Simulation summary

## strontium hafnate (010)/tin monoxide (001)
r2SCAN+rVV10 with HSE06 band edges results
barrier height for holes going from SrHfO3 to SnO: -2.42 eV
barrier height for electrons going from SnO to SrHfO3: 3.08 eV

## aluminum fluoride (01-12)/tin dioxide (100), lattice match 2
r2SCAN+rVV10 with HSE06 band edges results
barrier height for holes going from AlF3 to SnO2: -2.26 eV
barrier height for electrons going from SnO2 to AlF3: 5.63 eV

## ZnPdF6(01-12)/hexagonal molybdenum disulfide (0001)
r2SCAN+rVV10 with HSE06 band edges results
barrier height for holes going from ZnPdF6 to MoS2: -3.14 eV
barrier height for electrons going from MoS2 to ZnPdF6: -0.681 eV

## I-42m NiSi3P4(102) on Pca21 ZrO2(110)
r2SCAN+rVV10 with HSE06 band edges results
barrier height for holes going from NiSi3P4 to ZrO2: 4.21 eV
barrier height for electrons going from ZrO2 to NiSi3P4: -0.379 eV

## bismuth oxybromide (001)/neodymium disulfide (100)
r2SCAN+rVV10 with HSE06 band edges results
remark: 4f levels left out
barrier height for holes going from BiOBr to NdS2: -2.15 eV
barrier height for electrons going from NdS2 to BiOBr: -0.368 eV

## lithium iodide (111)/lithium selenide (111)
r2SCAN+rVV10 with HSE06 band edges results
barrier height for holes going from LiI to Li2Se: -0.741 eV
barrier height for electrons going from Li2Se to LiI: 0.546 eV

## R3m BaTiO3(11-20) on Pm-3m SrTiO3(110)
r2SCAN+rVV10 with HSE06 band edges results
barrier height for holes going from BaTiO3 to SrTiO3: -0.180 eV
barrier height for electrons going from SrTiO3 to BaTiO3: 0.151 eV
expt.: the interface of SrTiO3 with BaTiO3: valence band offset 0 eV (in size)

## lanthanum hafnate (110)/copper aluminum disulfide (110)
r2SCAN+rVV10 with HSE06 band edges results
barrier height for holes going from La2Hf2O7 to CuAlS2: -1.51 eV
barrier height for electrons going from CuAlS2 to La2Hf2O7: 1.25 eV

## Fm-3m SrO(100) on R-3m RbHoS2(10-14)
r2SCAN+rVV10 with HSE06 band edges results
remark: 4f levels left out
barrier height for holes going from SrO to RbHoS2: -0.801 eV
barrier height for electrons going from RbHoS2 to SrO: 0.818 eV

## I41/a CaMoO4(001) on Fd-3m Gd2Ti2O7(100)
r2SCAN+rVV10 with HSE06 band edges results
remark: 4f levels left out
barrier height for holes going from CaMoO4 to Gd2Ti2O7: 0.429 eV
barrier height for electrons going from Gd2Ti2O7 to CaMoO4: 0.757 eV

## magnesium bromide (0001)/hexagonal zinc sulfide (0001)A [4H polytype]
r2SCAN+rVV10 with HSE06 band edges results
barrier height for holes going from MgBr2 to ZnS: -0.977 eV
barrier height for electrons going from ZnS to MgBr2: 1.04 eV

## magnesium oxide (100)/InGaAs2(100) [zincblende (110)], lattice match 2
r2SCAN+rVV10 with HSE06 band edges results
barrier height for holes going from MgO to InGaAs2: -2.29 eV
barrier height for electrons going from InGaAs2 to MgO: 3.85 eV